Simulation summary

Cu substituting for Al in TaAl3 (space group Pm-3m) (1 in 24) was studied in PBE, where its substitution energy equals -0.45 eV.
Substitutional silicon on the aluminum site (site 8 of 8) in Al8Se7S (space group #8) (on 1 of 16 sublattice sites) was studied in LDA (remark: doubtful: it includes the strain energy of another functional's geometry), where its substitution energy equals 1.82 eV.
Substitutional boron on the beryllium site in NaBeAs (space group #194) (on 1 of 8 sublattice sites) was studied in MACE-MPA-0 (machine-learned potential), where its substitution energy equals 1.25 eV.
Within PBEsol, Ga substituting for Sn in Si2GeSn (space group R3m) (1 in 7) (remark: doubtful) is found to have a substitution energy of -0.21 eV.
Within revTPSS, substitutional tin on the chromium site in fluorite-type chromium(II) hydride (on 1 of 8 sublattice sites) (remark: not the ground state; doubtful: it includes the strain energy of another functional's geometry) is found to have a substitution energy of 1.09 eV.
Cd substituting for Ga (site 2 of 3) in Pt4AlGa7 (space group P-43m) (1 in 28) was studied in PET-MAD-S 1.6 (machine-learned potential), where its substitution energy equals 0.57 eV.
F substituting for N in Ti2CN (space group R-3m) (1 in 7) was studied in PBEsol, where its substitution energy equals -0.64 eV.
Cl substituting for S (site 3 of 5) in Zn6S5Se (space group P3m1) (1 in 20) was studied in PW91 (remark: doubtful: it includes the strain energy of another functional's geometry), where its substitution energy equals 1.37 eV.
Within optB88-vdW, substitutional tantalum on the tin site in SnGe (space group #166) (on 1 of 14 sublattice sites) (remark: doubtful: it includes the strain energy of another functional's geometry) is found to have a substitution energy of 2.96 eV.
Substitutional tellurium on the selenium site (site 1 of 2) in Cd3S2Se (space group #8) (on 1 of 6 sublattice sites) was studied in PET-MAD-S 1.6 (machine-learned potential), where its substitution energy equals 0.58 eV.
Substitutional sulfur on the nitrogen site in a sheet of boron nitride (on 1 of 16 sublattice sites) was studied in r2SCAN, where its substitution energy equals 4.94 eV.
Within r2SCAN, substitutional antimony on the tellurium site (next to 6 Sn) in Sn3PbTe4 (space group #221) (on 1 of 16 sublattice sites) (remark: doubtful) is found to have a substitution energy of 0.57 eV.